Simulation summary

When Ca6HfO8 (#225) is calculated with DFT (PBEsol), the electron effective mass is 0.68 m_0.